DFT results

When Pd₂B in contact with AlSb (001) is calculated with r2SCAN with HSE06 band edges (remark: this method failed its lab check), the Ec − EF at the interface is 0.96 eV and the EF − Ev at the interface is 0.61 eV.